Computed values

[HSE06] Rb₂N₃I (No. 127), (100) surface, 12.4-Å-thick slab: computed minimum direct band gap = 4.894 eV
[LDA] AgSnBi (No. 107), (110) surface, 11.9-Å-thick slab: electronic density of states near the Fermi level (within about 0.2 eV) = 0.392 states/eV per atom
[PET-OMAD-S (machine-learned potential)] Ca2Au4AgGa3 (P-4m2): Hill-averaged shear modulus GH = 14.02 GPa, aggregate Young's modulus Y (VRH) = 39.77 GPa, elastic stiffness c11 = 90.22 GPa, elastic stiffness c12 = 65.75 GPa, elastic stiffness c13 = 81.51 GPa, elastic stiffness c33 = 120.4 GPa
[TASK] Sc₂Ga₂AlN₅ (No. 160), titanium incorporated on the scandium sublattice (Ti(Sc)) (site 2 of 2), substitution level 1/8: computed largest Eg near the Fermi energy = 1.951 eV, computed E_LUMO − E_HOMO = 0.000 eV
[PBEsol] Sc₅Se₄S (No. 87): elastic stiffness c33 = 227.1 GPa, elastic stiffness c44 = 30.81 GPa, ν (Hill average) = 0.281, speed of sound (longitudinal, polycrystalline) = 5.551 km/s, isotropic aggregate VS = 3.061 km/s, elastic Debye temperature θD = 379.6 K
[r2SCAN+rVV10] ZrPtIn₅ (No. 123), iron incorporated on the platinum sublattice (Fe(Pt)), substitution level 1/4 (remark: doubtful): cell spin magnetic moment = 1.623 μ_B
[LDA] LaRhGa3 (I4mm): computed band-gap energy = 0.00 eV
[r2SCAN+SOC] CsTlCu₂Cl₄ (No. 23): harmonic average of the effective mass of holes over crystal directions = 2.176 m0
[r2SCAN] BaMgAu (No. 129), (100) surface, 13.4-Å-thick slab (remark: doubtful): electronic density of states near the Fermi level (within about 0.2 eV) = 0.809 states/eV per atom
[MGGAC] In₂Te (No. 164), (0001) surface, 5.5-Å-thick slab: electron affinity (EA) = 3.59 eV
[SevenNet-0 (machine-learned potential)] Mg₂MnGaN₄ (No. 31), neutral gallium-on-manganese antisite defect (Ga(Mn)), 32-atom simulation cell, with respect to the elemental phases: formation energy = 0.50 eV
[vdW-DF3-opt2] MgZr2Pt (P4mm): electronic density of states near the Fermi level (within about 0.4 eV) = 0.594 states/eV per atom
[HSE06] IrAsTe, slab cut parallel to the (010) plane, thickness of about 12 Å, with substitution of the outermost Te by S: computed band-gap energy = 1.46 eV
[r2SCAN+D3(BJ)] SnPt₂S₆ (No. 12): mean bond length at the Pt site for 6-fold coordination = 2.389 Å
[r2SCAN] MgCd₃Te₄ (No. 121), neutral magnesium monovacancy (V(Mg)), 40-atom simulation cell, with respect to the elemental phases (remark: doubtful): formation energy = 3.97 eV
[PBEsol] Sc4CdZnO8 (F-43m), neutral O vacancy (next to 1 Cd and 3 Sc), 28-atom cell, from the pure elements: formation energy = 4.80 eV
[MS-PBEl] RuIr₂NiAl₄ (No. 99): electronic density of states near the Fermi level (within about 0.4 eV) = 0.245 states/eV per atom
[optB88-vdW] cubic Y₂O₃, vanadium incorporated on the yttrium sublattice (site 1 of 2), substitution level 1/16 (remark: doubtful: it includes the strain energy of another functional's geometry): energy of substitution = 4.40 eV
[r2SCAN] Ba2AgO3 (Immm), Pb substituting for Ag, 20% Pb: electronic density of states near the Fermi level (within about 0.4 eV) = 0.123 states/eV per atom
[r2SCAN] Ca₂PtO₄ (No. 55), fluorine incorporated on the oxygen sublattice (F(O)) (next to 2 Pt), substitution level 1/16: cell spin magnetic moment = 1 μ_B, maximum local spin moment = 0.488 μ_B
[r2SCAN] Nb2Mo (I4/mmm), (001) surface, 14.6 Å film: work function Φ = 3.78 eV
[HSE06] La₂Rh₂Zn (No. 15), (001) surface, 3.8-Å-thick slab: electronic density of states near the Fermi level (within about 0.2 eV) = 0.510 states/eV per atom
[PBEsol] HgMg₂S₂Se (No. 8): elastic Debye temperature θD = 215.5 K
[PET-MAD-S 1.6 (machine-learned potential)] NbMo₄ (No. 69): heat of formation = -0.03 eV per atom